Simulation summary

| crystal | symmetry | case | functional | volume [Å³/atom] |
|---|---|---|---|---|
| CSe2 | #194 | - | BEEF-vdW | 17.3 |
| Al3As2Ga3Sb4 | #156 | biaxially strained by -2.4% in the (10-10) plane | DFT (PBEsol) | 26.2 |
| BaSe3Si | #12 | - | hybrid DFT (HSE06) | 29.4 |
| intermetallic Co3Pt5 | #123 | - | SCAN+rVV10 | 13.4 |